Simulation summary

crystal; case; method; remark; result
gas-phase formation of AlCl₃ and CH₄ from Al(CH₃)Cl₂ and HCl by protonolysis; -; CCSD(T)//ωB97X-D3(BJ); the same calculation in ωB97M-V missed its lab check on activation energies; enthalpy of the singlet transition state relative to the separated reactants at 298 K 19.4 kJ/mol
V_O–2H complex near the interface of a-HfO₂ on a-Al₂O₃; in the amorphous Al₂O₃, 0.1 Å away from interface 1; r2SCAN meta-GGA; "one site in one model; one charge is only metastable; the passivant doesn't stay bonded at the defect; the defect moves or rebonds away from this site; a nearby site is lower; a lower state of another sort isn't counted; its depth differs with its charge; the same calculation in HSE06 missed its lab check"; Et − Ev (+4/+3), a-HfO₂ 5.10 eV
amorphous indium gallium zinc oxide with an atomic ratio of In:Ga:Zn = 2:1:1; "In atom (bonded to 5 O; to 6 O without the defect; 2.16 Å from the defect) at an O vacancy (charge 0; the missing O was bonded to 1 In, 2 Ga and 1 Zn; nearest metals Ga at 1.6 Å, Ga at 1.6 Å, In at 2.2 Å, Zn at 2.4 Å and In at 3.7 Å)"; r2SCAN meta-GGA; "such values missed their lab check, which had only other elements; a learned potential made the glass; the sign means little, as η is near 1"; "¹¹⁵In NQCC (C_Q) -205 MHz; EFG tensor asymmetry 0.93"
N2 adsorbed on Ir(111) precovered with 1.9 (EtCp) per nm²; 1.61 nm² cell; r2SCAN+rVV10//rev-vdW-DF2; the same calculation in rev-vdW-DF2 missed its lab check on clean surfaces; adsorption energy E_ads (negative = bound) -0.65 eV